{"compound": "α-V2C(010) on trigonal HfTe2(0001)", "method": "r²SCAN+rVV10", "work per unit area to separate the interface into two free surfaces [J/m²]": 1.34, "minimum interfacial distance [Å]": 2.66, "CPD [eV]": -1.13}
{"compound": "tetragonal PrOI(001) on chalcopyrite CaGeN2(100)", "method": "r²SCAN+rVV10", "work per unit area to separate the interface into two free surfaces [J/m²]": 0.25, "minimum interfacial distance [Å]": 3.15, "interface dipole Δ [eV]": -0.38}
{"compound": "P-3m1 ThCu2P2(0001) on P-3m1 Hf2N2S(0001)", "method": "r²SCAN+rVV10", "work per unit area to separate the interface into two free surfaces [J/m²]": 0.80, "minimum interfacial distance [Å]": 1.97, "interface dipole Δ [eV]": 0.13}
{"compound": "P4/mmm TiAlN2(001) [rock salt (100)] on R3m InGaZnO4(11-20)", "method": "r²SCAN+rVV10", "remark": "this method failed a lab check: work of separation", "work per unit area to separate the interface into two free surfaces [J/m²]": 2.19}
{"compound": "trigonal ZrS2(0001) on tetragonal GeO2(110)", "method": "r²SCAN+rVV10", "work per unit area to separate the interface into two free surfaces [J/m²]": 0.29, "minimum interfacial distance [Å]": 3.02, "interface dipole Δ [eV]": -0.02}
{"compound": "HfSiO4(101) (zircon type) covered by Sn(100)", "method": "r²SCAN+rVV10", "remark": "this method failed a lab check: a work of adhesion's change between two substrates", "reversible work per unit area to separate the interface into two free surfaces [J/m²]": 0.74, "adhesion work (no more than twice the surface energy of the metal) [J/m²]": 0.74, "θ_c [degrees]": 75}
{"compound": "tetragonal HfO2(100) on tetragonal MgH2(110)", "method": "r²SCAN+rVV10", "work per unit area to separate the interface into two free surfaces [J/m²]": 1.32, "minimum interfacial distance [Å]": 1.91, "interface dipole Δ [eV]": -1.18}
{"compound": "OsB2(110) (ruthenium diboride type) covered by Pb(001)", "method": "r²SCAN+rVV10", "reversible work per unit area to separate the interface into two free surfaces [J/m²]": 1.50, "θ_c [degrees]": 0, "interfacial separation [Å]": 2.29}
{"compound": "hexagonal Zr5Si3(10-10) on cubic MgSe(100)", "method": "r²SCAN+rVV10", "remark": "this method failed a lab check: work of separation", "work per unit area to separate the interface into two free surfaces [J/m²]": 1.72}
{"compound": "monoclinic Ir4Si5(001) on orthorhombic Sb2S3(100)", "method": "r²SCAN+rVV10", "remark": "this method failed a lab check: work of separation", "work per unit area to separate the interface into two free surfaces [J/m²]": 1.02}
{"compound": "TiAl(101) on TiB(210) (FeB structure)", "method": "r²SCAN+rVV10", "reversible work per unit area to separate the interface into two free surfaces [J/m²]": 4.10, "adhesion work (no more than twice the surface energy of the metal) [J/m²]": 4.09, "θ_c [degrees]": 0, "interfacial separation [Å]": 1.78}
{"compound": "R-3m Sb2Te3(0001) on C2/m In2Ge2O7(010)", "method": "r²SCAN+rVV10", "work per unit area to separate the interface into two free surfaces [J/m²]": 0.51, "minimum interfacial distance [Å]": 2.88, "interface dipole Δ [eV]": -0.80}
{"compound": "tetragonal InGaP2(100) [zincblende (110)] on cubic ZrO2(110)", "method": "r²SCAN+rVV10", "work per unit area to separate the interface into two free surfaces [J/m²]": 0.92, "minimum interfacial distance [Å]": 1.82, "interface dipole Δ [eV]": 2.53}
{"compound": "tetragonal ZrSiSe(001) on trigonal HfS2(0001)", "method": "r²SCAN+rVV10", "remark": "this method failed a lab check: work of separation", "work per unit area to separate the interface into two free surfaces [J/m²]": 0.28}
{"compound": "hexagonal Nb2GaC(0001) on trigonal HfS2(0001)", "method": "r²SCAN+rVV10", "remark": "this method failed a lab check: work of separation", "work per unit area to separate the interface into two free surfaces [J/m²]": 2.05}
{"compound": "tetragonal InGaSb2(001) [zincblende (100)] on cubic CuI(110)", "method": "r²SCAN+rVV10", "work per unit area to separate the interface into two free surfaces [J/m²]": 0.44, "minimum interfacial distance [Å]": 2.48, "interface dipole Δ [eV]": -0.75}
{"compound": "rhombohedral Ba2NF(01-12) on cubic HfO2(111)", "method": "r²SCAN+rVV10", "work per unit area to separate the interface into two free surfaces [J/m²]": 0.33, "minimum interfacial distance [Å]": 2.94, "interface dipole Δ [eV]": -1.41}
{"compound": "hexagonal CaIn2P2(10-10) on half-Heusler LiAlSi(110)", "method": "r²SCAN+rVV10", "work per unit area to separate the interface into two free surfaces [J/m²]": 1.04, "minimum interfacial distance [Å]": 2.43, "interface dipole Δ [eV]": -0.75}
{"compound": "anti-ThCr2Si2-type Gd2BiO2(001) on cubic ZrO2(110)", "method": "r²SCAN+rVV10", "remark": "this method failed a lab check: work of separation", "work per unit area to separate the interface into two free surfaces [J/m²]": 1.49}
{"compound": "cubic BAs(110) on half-Heusler HoAuSn(110)", "method": "r²SCAN+rVV10", "work per unit area to separate the interface into two free surfaces [J/m²]": 1.67, "minimum interfacial distance [Å]": 2.45, "interface dipole Δ [eV]": 0.88}
{"compound": "P63/mmc Ta2AlC(0001) on P6322 Ni3N(0001)", "method": "r²SCAN+rVV10", "work per unit area to separate the interface into two free surfaces [J/m²]": 5.83, "minimum interfacial distance [Å]": 2.05, "CPD [eV]": -0.45}
{"compound": "HfO2(011) [Pbca] on rhombohedral CaCO3(10-11)", "method": "r²SCAN+rVV10", "work per unit area to separate the interface into two free surfaces [J/m²]": 1.57, "minimum interfacial distance [Å]": 2.22, "interface dipole Δ [eV]": 0.41}
{"compound": "ZnAl2O4(001) (spinel type) covered by Pt(001)", "method": "r²SCAN+rVV10", "remark": "this method failed a lab check: a work of adhesion's change between two substrates", "reversible work per unit area to separate the interface into two free surfaces [J/m²]": 1.42, "adhesion work (no more than twice the surface energy of the metal) [J/m²]": 1.42, "θ_c [degrees]": 116}
{"compound": "mullite-type Bi2Al4O9(001) on monoclinic As2Te3(001)", "method": "r²SCAN+rVV10", "work per unit area to separate the interface into two free surfaces [J/m²]": 0.30, "minimum interfacial distance [Å]": 1.73, "interface dipole Δ [eV]": -1.29}
{"compound": "cubic HfB12(110) on cubic CdSe(110)", "method": "r²SCAN+rVV10", "remark": "this method failed a lab check: work of separation", "work per unit area to separate the interface into two free surfaces [J/m²]": 1.39}
{"compound": "Al(111) on NaF(110) (rock salt structure)", "method": "r²SCAN+rVV10", "remark": "this method failed a lab check: a work of adhesion's change between two substrates", "reversible work per unit area to separate the interface into two free surfaces [J/m²]": 0.63, "adhesion work (no more than twice the surface energy of the metal) [J/m²]": 0.63, "θ_c [degrees]": 113}
{"compound": "trigonal Sc2C(0001) on cubic InP(110)", "method": "r²SCAN+rVV10", "remark": "this method failed a lab check: work of separation", "work per unit area to separate the interface into two free surfaces [J/m²]": 2.48}
{"compound": "AlF3(01−12) (rhombohedral trifluoride type) covered by Ni(111)", "method": "r²SCAN+rVV10", "remark": "this method failed a lab check: a work of adhesion's change between two substrates", "reversible work per unit area to separate the interface into two free surfaces [J/m²]": 0.45, "adhesion work (no more than twice the surface energy of the metal) [J/m²]": 0.45, "θ_c [degrees]": 145}
{"compound": "Pd2Si(11−21) (Fe2P type) covered by CuAu(101)", "method": "r²SCAN+rVV10", "reversible work per unit area to separate the interface into two free surfaces [J/m²]": 2.71, "adhesion work (no more than twice the surface energy of the metal) [J/m²]": 2.71, "θ_c [degrees]": 22, "interfacial separation [Å]": 1.91}
{"compound": "monoclinic ZrTe3(001) on tetragonal Ba2CaWO6(110)", "method": "r²SCAN+rVV10", "remark": "this method failed a lab check: work of separation", "work per unit area to separate the interface into two free surfaces [J/m²]": 0.43}
{"compound": "Pm-3m NbO(110) on I4/mcm Ta2Ni(110)", "method": "r²SCAN+rVV10", "work per unit area to separate the interface into two free surfaces [J/m²]": 4.08, "minimum interfacial distance [Å]": 1.99, "CPD [eV]": -1.28}
{"compound": "tetragonal LuPO4(100) on TiO2(110) [P4_2/mnm]", "method": "r²SCAN+rVV10", "work per unit area to separate the interface into two free surfaces [J/m²]": 0.44, "minimum interfacial distance [Å]": 2.24, "interface dipole Δ [eV]": -0.31}